Simulation summary

Crystal; Symmetry; Functional; Remark; Energy of mixing from AlAs and AlSb in the Pa-3 structure [meV/atom]
Al8Sb5As3; #146; DFT-LDA; doubtful: it includes the strain energy of another functional's geometry; 24.77